hexagonal Mg₆NiGa₂ intermetallic (P6̄2m)
functional: SevenNet-l3i5 (machine-learned potential)
wavenumber of the lowest-lying optical phonon at the Brillouin zone centre (negative if imaginary): 65.80 1/cm

tetragonal Sr₂FeMoO₆ (SFMO) (P4/mmm)
functional: rev-vdW-DF2
electronic density of states near the Fermi level (within about 0.2 eV): 0.310 states/eV per atom
spin polarization ratio near the Fermi energy: -43.88 %
largest local magnetic moment (spin contribution): 3.373 Bohr magnetons

tetragonal Cr₃Re₄ intermetallic (I4/mmm), +0.75% [100]/[001] shear strain
functional: MACE-MPA-0 (machine-learned potential)
strain energy E_s: 0.275 meV per atom
τ_shear: 0.872 GPa

tetragonal barium yttrium manganese phosphide BaYMn₄P₄ (P4/mmm), P = 3 GPa
functional: DFT (PBEsol)
volume: 15.5 Å³ per atom

cubic manganese germanide Mn₃Ge (Pm3̄m)
functional: DFT (PBEsol)
net spin moment: 1.26 μB per atom
experimental value: Mn3Ge (D0_22, I4/mmm): saturation moment per atom 0.23 μB (298 K, composition Mn3.4Ge)

orthorhombic MnNi₃ intermetallic (Pmmn)
functional: mTASK
electronic density of states near the Fermi level (within about 0.2 eV): 0.712 states/eV per atom
spin polarization ratio near the Fermi energy: -66.77 %
largest local magnetic moment (spin contribution): 3.885 Bohr magnetons
experimental value: MnNi3 (Pm-3m): ordered moment 3.15 μB (for Mn, atomically ordered alloy, approximate value)

orthorhombic Mg₅Se₄Te (Immm), biaxially strained by -1% in the (100) plane
functional: mTASK
electron effective mass: 0.32 m₀

SnO (Cmce)
functional: mBEEF
electron effective mass: 0.33 m₀

SrCuO2 (Cmcm), +1% uniaxial strain along [010]
functional: r2SCAN+rVV10
volume: 13.3 Å³ per atom

trigonal Ag₄AsBi₂PSr₄ (P3m1)
functional: DFT (PBEsol)
volume: 26.3 Å³ per atom

rhombohedral niobium ruthenium nickel silicide NbRuNiSi₃ (R3m)
functional: PET-OMat-S (machine-learned potential)
volume: 15.3 Å³ per atom

In4NP2Sb (P3m1)
functional: PET-OMat-S (machine-learned potential)
compression modulus: 54 GPa